{"compound": "V on Si's site with added H near the interface of nitrided SiO2 on the polar faces of 4H-SiC", "system": "depth 3.1 Å into 4H-SiC measured from interface 1, the (0001) Si face of 4H-SiC facing nitrided SiO2", "method": "HSE06 hybrid DFT", "remark": "one site in one model; this method missed its lab check", "isotropic HFCC (51V) of the atom with the largest spin population, charge state +1 [MHz]": -183.3}